1. monoclinic Ga3AlSbP3 (Pm, monoclinic): r2SCAN+rVV10 directionally averaged hole effective mass (harmonic mean) 0.217 m0